Calculated properties

## GaN, cobalt in an interstitial position (Co<sub>i</sub>), charge +2, spin 3/2, about C3v symmetry, nucleus: Ga with 4 N at 1.94 to 1.98 Å, 3.82 Å from the atom with the most spin, mean of 3 alike
r2SCAN on HSE06 geometries results
remark: the isotropic part lacks core polarization; in a test radical the isotropic part was over 25% off the all-electron value
A<sub>iso</sub>(⁶⁹Ga): -1.46 MHz
anisotropic part (A∥ − a<sub>iso</sub>)/2 of the ⁶⁹Ga hyperfine interaction: 0.47 MHz